{"compound": "cobalt disilicide", "space_group": "Fm-3m", "system": "freestanding 0.71-nm-thick (100)-oriented thin film, 5-layer slab, Si-terminated on both sides", "method": "r²SCAN", "remark": "not checked against measurements", "excess energy with respect to bulk at 0 K with diamond-cubic silicon as the reference for surplus atoms [eV atom⁻¹]": 0.436, "surface energy per nominal area at 0 K (excess atoms referenced to diamond-cubic Si) [J m-2]": 1.98}
{"compound": "cobalt", "space_group": "Fm-3m", "system": "freestanding 0.8-nm-thick (111)-oriented thin film, thickness of 4 atomic planes", "method": "RPBE on rescaled PBEsol geometries", "remark": "not checked against measurements", "energy per atom relative to the bulk crystal at 0 K [eV atom⁻¹]": 0.308, "excess energy normalized by the nominal surface area at 0 K [J m-2]": 1.81}
{"compound": "tantalum arsenide", "space_group": "I41md", "system": "freestanding [110]-oriented nanowire, 0.43 nm in diameter,, wire stoichiometry Ta2As2, 4 atoms in the 1D unit cell", "method": "PBEsol on rescaled r2SCAN geometries", "remark": "not checked against measurements", "energy per atom relative to the bulk crystal at 0 K [eV atom⁻¹]": 1.990, "excess energy normalized by the nominal surface area at 0 K [J m-2]": 1.98}
{"compound": "iridium", "space_group": "Fm-3m", "system": "freestanding 1.11-nm-thick (111)-oriented thin film, thickness of 5 atomic planes", "method": "RPBE on rescaled r2SCAN geometries", "remark": "not checked against measurements", "energy per atom relative to the bulk crystal at 0 K [eV atom⁻¹]": 0.340, "excess energy normalized by the nominal surface area at 0 K [J m-2]": 2.08}
{"compound": "osmium", "space_group": "P63/mmc", "system": "freestanding [2-1-10]-oriented nanowire, 0.81 nm in diameter,, 10 atoms per period", "method": "r²SCAN", "remark": "not checked against measurements; magnetic here, unlike the bulk, perhaps spuriously", "energy per atom relative to the bulk crystal at 0 K [eV atom⁻¹]": 1.707, "excess energy normalized by the nominal surface area at 0 K [J m-2]": 3.93}
{"compound": "metallic rhodium", "space_group": "Fm-3m", "system": "freestanding 2.29-nm-thick (110)-oriented thin film, thickness of 17 atomic planes", "method": "RPBE on rescaled r2SCAN geometries", "remark": "not checked against measurements", "energy per atom relative to the bulk crystal at 0 K [eV atom⁻¹]": 0.163, "excess energy normalized by the nominal surface area at 0 K [J m-2]": 2.12}
{"compound": "rhodium aluminide", "space_group": "Pm-3m", "system": "freestanding 0.74-nm-thick (100)-oriented thin film, 5-layer slab, Al-terminated on both sides", "method": "PBEsol on rescaled r2SCAN geometries", "remark": "not checked against measurements", "excess energy with respect to bulk at 0 K with metallic aluminum as the reference for surplus atoms [eV atom⁻¹]": 0.377, "E_excess/A_nominal at 0 K (surplus atoms vs. metallic Al) [J m-2]": 1.71}
{"compound": "ruthenium aluminide", "space_group": "Pm-3m", "system": "freestanding 1.94-nm-thick (100)-oriented thin film, 13-layer slab, Al-terminated on both sides", "method": "RPBE on rescaled r2SCAN geometries", "remark": "not checked against measurements", "excess energy with respect to bulk at 0 K with metallic aluminum as the reference for surplus atoms [eV atom⁻¹]": 0.052, "E_excess/A_nominal at 0 K (surplus atoms vs. metallic Al) [J m-2]": 0.59}
{"compound": "platinum", "space_group": "Fm-3m", "system": "freestanding [111]-oriented nanowire, 1.25 nm in diameter,, 55 atoms per period", "method": "RPBE on rescaled PBEsol geometries", "remark": "not checked against measurements", "energy per atom relative to the bulk crystal at 0 K [eV atom⁻¹]": 0.502, "excess energy normalized by the nominal surface area at 0 K [J m-2]": 1.60}
{"compound": "ruthenium metal", "space_group": "P63/mmc", "system": "freestanding 0.47-nm-thick (10-10)-oriented thin film, 4 atomic layers, Ru termination top and bottom, bulk-truncated d_12 = 0.78 Å", "method": "PBEsol on rescaled r2SCAN geometries", "remark": "not checked against measurements", "energy per atom relative to the bulk crystal at 0 K [eV atom⁻¹]": 1.155, "excess energy normalized by the nominal surface area at 0 K [J m-2]": 3.24}
{"compound": "nickel disilicide", "space_group": "Fm-3m", "system": "freestanding [110]-oriented nanowire, 0.63 nm in diameter,, wire stoichiometry Ni3Si6, 9 atoms in the 1D unit cell", "method": "PBEsol on rescaled r2SCAN geometries", "remark": "not checked against measurements", "energy per atom relative to the bulk crystal at 0 K [eV atom⁻¹]": 0.911, "excess energy normalized by the nominal surface area at 0 K [J m-2]": 1.75}
{"compound": "rhodium silicide", "space_group": "P213", "system": "freestanding [110]-oriented nanowire, 0.44 nm in diameter,, wire stoichiometry Rh4Si4, 8 atoms in the 1D unit cell", "method": "r²SCAN", "remark": "not checked against measurements; partly reconstructed from the ideal cut", "energy per atom relative to the bulk crystal at 0 K [eV atom⁻¹]": 1.459, "excess energy normalized by the nominal surface area at 0 K [J m-2]": 2.02}